Formula; System; Method; Remark; Total spin moment in charge state 0 [Bohr magnetons]; Minimum bond length at the Cl atom (Cl–Si bond), charge state 0 [Å]; IAO atomic charge of Cl for the defect in charge state 0 [e]
a Si dangling bond (backed by three C) with added Cl near the interface of nitrided SiO2 on the polar faces of 4H-SiC; 0.7 Å into the 4H-SiC from interface 1, the Si face, (0001), of 4H-SiC against nitrided SiO2; HSE06; one site in one model; 0.00; 2.048; -0.25